Simulation summary

Q: What does DFT-PBE give for LiCu [Pm-3m, cubic]?
A: The formation energy is 0.01 eV per atom.

Q: What does DFT (LDA) give for HfZrVTe6 [P3m1] (remark: doubtful: it includes the strain energy of another functional's geometry)?
A: The formation energy is -0.65 eV per atom.

Q: What does PET-OMat-S (machine-learned potential) give for Pb3HgS4 [P3m1]?
A: The formation energy is -0.32 eV per atom.

Task: estimate the RPBE result for HfSi3C4 [P3m1, trigonal] (remark: doubtful: it includes the strain energy of another functional's geometry).
Answer: formation energy -0.12 eV per atom